compound	case	method	remark	lattice parameter a [Å]	lattice parameter b [Å]	cell parameter along the c axis [Å]	V/Z [Å^3]	greatest deviation of any interaxial angle from 90° [deg]
MgO:Be (rock salt, 4 Be_Mg in 16 f.u.)	one quasi-random cell, (001) film at -1% biaxial strain, space group P1, pseudocubic axes a ≤ b	r2SCAN+rVV10	not checked against measurements	4.101	4.109	4.208	17.71	1.5